Calculated properties

r²SCAN+U+rVV10 predicts that VO(HPO₄)·4H₂O in P1̄ has a mean Bader charge (V) of 2.18 e, a mean Bader charge (H) of 0.64 e, a mean Bader charge (P) of 3.88 e and a mean Bader charge (O) of -1.32 e.
r2SCAN gives TaFeB₄ in P6/mmm a mean Bader charge (Ta) of 1.58 e, a mean Bader charge (Fe) of 0.88 e and a mean Bader charge (B) of -0.62 e.